Simulation summary

At the HISS level, a sheet of H2P2ZrO6 [P-3] (2 layers) shows an electron affinity χ of 1.16 eV.